First-principles data

- Ge(111):H (1 H per top Ge), etch step (*Ge)SiBr3 → *GeBr + SiBr2(g) (SiBr2 leaving), cell area 1.25 nm²: r2SCAN+rVV10 (remark: not checked against measurements) reaction energy, products adsorbed (before desorption) 1.52 eV
- a regular Si-O bond near the interface of SiO2 on GaN(1-100), 1.3 Å into the amorphous SiO2 from interface 1, total charge 0, reaction: Si-O + H2O → Si-OH + H-O: RPBE + transition-state theory with a kT/h prefactor (remark: one path at one site in one model; the bonds that change differ from those named; may include a change elsewhere in the stack; not checked against measurements) log10(kf/s⁻¹) with zero-point energy correction at 125 °C -13.1, log10(kf/s⁻¹) with zero-point energy correction at 400 °C -2.2, log10 of the reverse-reaction rate per second with zero-point vibrational energy correction, 125 °C -11.5, log10 of the reverse-reaction rate per second with zero-point vibrational energy correction, 400 °C -1.3
- intermediate in the aqueous oxidation of the Si-Si bond of Si(OH)3-SiH2PH2 (a cluster model of phosphorus-doped silicon) by HO2⁻, 3 further explicit waters, etchant at 1 mol/L, multistep oxidation; at this point: adduct: B3LYP-D4/C-PCM Si-Si bond distance (bond to the leaving group) 2.377 Å
- bare Pt(111) surface, W atom (in Cl4W; bonded to 4 Cl, and to 3 Pt of the surface) of the adsorbed product of the step WCl5 → WCl4* + Cl*, coverage 0.94 × 10¹⁴ cm⁻²: PBEsol ΔSCF on r2SCAN+rVV10 geometries (remark: its lab check passed, but had no case like this; the program warned about the relaxation's electronic state; its calibration, in a metal, may not carry over; the product may have lower forms; less sure for a transition metal in a compound) W 4f7/2 core-level binding energy relative to EF (calibrated against one experimental peak) 32.91 eV
- amorphous ternary oxide containing gallium and zinc in a mole ratio of 1 to 2, Zn atom (bonded to 4 O at 1.91 to 2.10 Å), non-defective cell, melt-quench realization 4: HSE06 on r2SCAN geometries (remark: such values missed their lab check; a learned potential made the glass) C_Q(⁶⁷Zn) 34.3 MHz
- clean AlAs(110) surface, reaction Te(C2H5)2(g) → TeC2H5* + C2H5* (dissociative adsorption; TeC2H5 goes to the As atom and C2H5 to the Al atom) at two bonded surface atoms (bare Al and bare As), cell area 1.36 nm²: r2SCAN+rVV10 (remark: charges from the smooth valence density) total Bader charge of the atoms that came from the gas, at the transition state -0.42 e, total Bader charge of the atoms that came from the gas, with the products adsorbed -0.71 e
- Ta4N5 [I4/m], Ru_i: RPBE on r2SCAN geometries (remark: not checked against measurements) heat of solution of Ru from bulk ruthenium 3.82 eV
- the reaction Ti(CH2)* → Ti* + CH2* on Si/Ti-terminated C54-TiSi2(131) (axes a < b < c): rev-vdW-DF2 (remark: this method missed its lab check) reaction barrier measured from the adsorbed reactant 0.41 eV
- quartz (silicon(IV) oxide) [P3_221], nearest-neighbor S_O–Al_Si pair, charge +2, spin 1/2, about C1 symmetry, nucleus: O with 2 Si at 1.59 to 1.64 Å, 3.9 Å from the atom with the most spin: r2SCAN on HSE06 geometries (remark: in a test radical the isotropic part was over 25% off the all-electron value) isotropic hyperfine interaction with the oxygen-17 nucleus -4.03 MHz, anisotropic ¹⁷O hyperfine coupling constant b (A∥ = a + 2b) -0.84 MHz
- amorphous ternary oxide containing gallium and zinc in a mole ratio of 5 to 1, O atom (bonded to 3 Ga; 3.72 Å from the defect) at interstitial H (charge -1; as a hydroxyl; nearest metals Ga at 2.4 Å, Ga at 2.5 Å, Ga at 2.5 Å, Ga at 2.6 Å and Zn at 2.6 Å): r2SCAN (remark: such values missed their lab check; a learned potential made the glass; metals trap two of the electrons; includes a lasting rearrangement of the glass) C_Q(¹⁷O) 5.77 MHz, quadrupolar asymmetry 0.58
- monoclinic HfO2(010) between TiN(001) electrodes with 7.5 more O per nm², added C atom (bonded to 1 O at 1.36 Å, 1 N at 1.42 Å and 2 Ti at 2.08 to 2.17 Å; 1.0 Å outside the electrode's outer plane) at C on O's site (1.0 Å outside the electrode's outer plane) in a stack: r2SCAN (remark: one small model of the interface; includes a wider rearrangement of the stack; atoms move off their sites) Bader charge on C in the ground state 0.29 e
- wurtzite gallium mononitride [P6_3mc], nearest-neighbor V_N–P_N pair, total spin moment of 1 μB in the 0 charge state and 0 μB in the -1 charge state: DD-r2SCAN (remark: such values missed their lab check) E_abs for electron photoemission to the conduction band from q = -1 (vertical) 1.30 eV, vertical emission energy for radiative capture of a hole by the defect in charge state -1 2.39 eV
- C [Fd-3m], Sn on C's site next to a vacancy of C, charge +1, spin 1/2, about C2h symmetry, nucleus: C with 4 C at 1.51 to 1.56 Å, 1.51 Å from the atom with the most spin, mean of 4 alike: PBEsol on HSE06 geometries (remark: not a gapped ground state in this method) isotropic HFCC for ¹³C -4.75 MHz, b(¹³C) (where A∥ = a + 2b) 1.25 MHz, net spin within the atom's Voronoi cell 0.006 electrons
- iridium monosilicide (IrSi) [Pnma], Be impurity, element-rich limits at μi = μi(pure element) or where a vacancy formation energy reaches zero, other compounds neglected: PBEsol on r2SCAN geometries (remark: not checked against measurements) equilibrium interstitial diffusion activation energy Q in the Ir-rich limit, measured from its lowest-energy site 1.87 eV, equilibrium interstitial diffusion activation energy Q in the Si-rich limit, measured from its lowest-energy site 1.99 eV
- amorphous ternary oxide containing gallium and zinc in a mole ratio of 1 to 1, O atom (bonded to 1 Ga and 2 Zn; 3.83 Å from the defect) at interstitial H (charge +1; as a hydroxyl; nearest metals Zn at 2.5 Å, Ga at 2.5 Å, Zn at 2.5 Å, Zn at 2.6 Å and Ga at 2.8 Å): LAK on r2SCAN geometries (remark: such values missed their lab check; a learned potential made the glass; includes a lasting rearrangement of the glass) C_Q(¹⁷O) 4.64 MHz
- aqueous cleavage of the Si-O bond of Si-OH at a corner of the cube Si8O12, whose other corners bear H (a cluster model of SiO2) by HF, explicit solvation by 3 further H2O, 1 mol dm⁻³ etchant, by an associative mechanism: PBE0-D3(BJ)/SMD//B3LYP-D4 (remark: this method missed its lab check; the change with temperature is unreliable) log10 of the pseudo-first-order Eyring rate constant per bond in s⁻¹ at 80 °C and 1 mol/L etchant 1.9
- monoclinic HfO2 [P21/c], Nb on Hf's site next to interstitial H, charge -1, spin 1/2, about C1 symmetry, nucleus: Nb with 1 H at 1.76 Å and 7 O at 2.08 to 2.32 Å, part of the defect and with the most spin: HSE06 (remark: transition-metal guests' couplings missed their lab check; the orbital term is left out, and may be large) anisotropic hyperfine constant b of ⁹³Nb (A∥ = a + 2b) -98.9 MHz
- splitting of surface-bound CH3N(CH3)CHC(CH2)O into surface-bound CH3N(CH2)CHC(CH2)O and one hydrogen adatom on the nickel/silicon-terminated (010) face of NiSi (b the shortest axis, c the longest): RPBE//rev-vdW-DF2 reaction barrier measured from the adsorbed reactant 1.17 eV
- added iridium atom in amorphous SiO2 of normal density made by bond switching, q = 0, mean over supercells: HSE06 on r2SCAN geometries (remark: not checked against measurements; the glass is a bond-switching model) ΔE‡ for 10 Å migration from the lowest-energy site 2.13 eV
- reduced-density amorphous InGaZnO4 (ρ = 5.53 g cm⁻³), O atom (bonded to 3 In and 1 Zn; 2.70 Å from the defect) at an O vacancy holding one H (charge -1; as H on metal; the missing O was bonded to 3 In and 1 Zn; nearest metals Zn at 2.1 Å, In at 2.3 Å, In at 2.5 Å, In at 2.5 Å and In at 2.8 Å): r2SCAN (remark: such values missed their lab check; a learned potential made the glass; it may ionize in a larger cell; metals trap two of the electrons, and in HSE06 such forms are almost never as stable as charge +1) C_Q(¹⁷O) -2.81 MHz, quadrupolar asymmetry 0.48
- hydroxylated monoclinic ZrO2(001), with 7.5 bridging OH per nm², after replacing 7.5 OH per nm² by F, reaction OH(surface) + 1/2 F2(g) → F(surface) + 1/2 O2(g) + 1/2 H2(g), 1.07 nm² cell: r2SCAN+rVV10 (remark: not checked against measurements) coverage-averaged reaction energy, 0 → this coverage -0.74 eV
- elemental rhodium (Rh) [Fm-3m], randomly distributed substitutional Ge on Rh sites, 12.0 defects per 100 lattice sites: PBEsol Fermi-level DOS per atom 1.2 states/(eV atom)
- bare W(110) surface, O atom (in OH; bonded to H, and to 2 W of the surface; donating an H bond to O) of reacted BuPO3H2 (split into C4H10O2P (on W) and OH (on W)), coverage 0.67 × 10¹⁴ cm⁻²: r2SCAN ΔSCF on r2SCAN+rVV10 geometries (remark: its lab check passed, but had no case like this; other products may be lower) O 1s core-level binding energy relative to EF (calibrated against one experimental peak) 531.38 eV
- CHCCCHCO* → CHCCCH* + CO* on Ir(100): optB88-vdW//rev-vdW-DF2 (remark: the same calculation in rev-vdW-DF2 missed its lab check) reaction barrier measured from the adsorbed reactant 0.39 eV
- AlClI2 adsorbed on the ZrAl3(110) surface, D0₂₃ structure, Al-terminated: r2SCAN+rVV10//rev-vdW-DF2 (remark: the same calculation in rev-vdW-DF2 missed its lab check; some starts fell apart, so it may be short-lived) surface binding energy of the adsorbate, Eb (negative if bound) -2.61 eV, formation energy relative to Al(s), HCl(g), HI(g) and H2(g) -5.53 eV
- alpha-aluminum(III) oxide [R-3c], Fe_i, charge state 0, 2 unpaired spins, defect concentration 1e20 cm⁻³, at 300 K in the relaxation time approximation: r2SCAN + T-matrix and Boltzmann transport (remark: this method missed its lab check; leaves out scattering by the defect's spin or reorientation; may not be converged in the phonon mesh) cut-off frequency below which phonon modes account for 50% of the lattice heat conduction 4.7 THz, MFP at the 50% point of the phonon thermal conductivity accumulation function 34 nm
- the gas-phase dissociative ionization e⁻ + Se(OH)(OtBu) → Se(OH) + OtBu⁺ (rearranged) + 2 e⁻: B2GP-PLYP-D3(BJ)//ωB97X-D3(BJ) (remark: not checked against measurements) thermochemical reaction threshold ΔE(0 K) 8.35 eV
- polar orthorhombic (Pca21) Hf0.5Zr0.5O2 with Cr on 18.8% of the cation sites and compensating vacancies on 4.69% of the O sites, stress-free, one quasi-random Hf13Zr13Cr6O61 cell, uniform polarization reversal with oxygen crossing the cation planes, through Pbcm: r2SCAN (remark: not checked against measurements; an electronic state is unsure) ferroelectric switching energy barrier 198.8 meV per formula unit, total energy change on polarization reversal with the dopant configuration frozen 24.6 meV per formula unit, half the switched polarization along c 81.7 μC cm⁻²
- arsenic dangling bond backed by two Ga atoms and one As atom, near an Al2O3/GaAs(001) (As-terminated) interface, 1.2 Å into the GaAs from interface 1, the upper As-terminated (001) face of GaAs against Al2O3, total charge 0, reaction: As• + H2O → As-OH + H: r2SCAN + transition-state theory with a kT/h prefactor (remark: one path at one site in one model; the released atom ends up bonded, not free; not checked against measurements) log10(kf/s⁻¹) with zero-point energy correction at 125 °C 4.5, log10(kf/s⁻¹) with zero-point energy correction at 400 °C 8.2, log10 of the reverse-reaction rate per second with zero-point vibrational energy correction, 125 °C 1.6, log10 of the reverse-reaction rate per second with zero-point vibrational energy correction, 400 °C 6.4
- gold dialuminide (AuAl2) [Fm-3m], free-standing [110] NW (diameter 1.49 nm), Al27Au14 per period, 41 atoms in total: r2SCAN (remark: this method missed its lab check on elements' work functions; partly reconstructed from the ideal cut) electron work function 4.27 eV
- [Hf(C7H3NO4)(OH)2(H2O)2](aq), pentagonal bipyramidal, singlet, ligand bound by 2 carboxyl O and 1 ring N; ligand, in any protonation state: dipicolinate: ωB97M-V/SMD//B3LYP-D4 with no outer waters orbital energy of the HOMO -10.208 eV, LUMO energy (may be a diffuse state) -0.139 eV, gas-to-solution transfer energy (continuum solvent model) -192.5 kJ mol⁻¹, total dipole μ_tot 10.32 D
- gas-phase dissociation Zr(OMe)4(NHMe2) → Zr(OMe)3(NHMe2) + OCH3: ωB97M-V//ωB97X-D3(BJ) (remark: not checked against measurements) 0 K bond dissociation energy 4.83 eV